Computed values

[HSE] CoKCs2C6N6 (Fm-3m) (remark: doubtful): hole eff. mass (directional harmonic avg.) = 7.191 m_e
[AM05] In5BP6 (C2/m): formation energy from the elements = 0.15 eV atom⁻¹
[r²SCAN] scheelite-type barium tungstate, +1% biaxial strain in the (100) plane: E_strain = 0.617 meV/atom, mean biaxial stress (tension positive) = 0.750 GPa
[r²SCAN] ZnCa (Cmcm), +2.4% shear strain between [100] and [010]: N(E) within ~0.2 eV of EF = 0.748 states/eV per atom, E_strain = 0.906 meV/atom, shear stress = 0.461 GPa
[LDA] cesium hexafluoroiodate(V) (CsIF6) (R-3m): calculated band-gap energy = 3.73 eV
[PET-OMat-S (machine-learned potential)] GaAlCo4Nb2 (P4/mmm), P4/mmm order with 67% unlike pairs: ΔE relative to the P4/mmm ordered structure (100% unlike pairs) = 144.0 meV/atom
[GGA-PBEsol] Al5Sb3Te3 (Pmm2), +1% biaxial strain in the (001) plane: V/N = 30.6 Å³ per atom
[PET-OMat-S (machine-learned potential)] GaCu6Sb (Pmm2) (remark: without LO-TO splitting): highest optical phonon frequency at Γ = 221 cm-1